Simulation summary

Q: What does DFT-r2SCAN give for wurtzite ZnSe (P6<sub>3</sub>mc, No. 186) (+0.5% [11-20] uniaxial strain)?
A: The mean lateral strain ε<sub>lat</sub> is -0.144 %.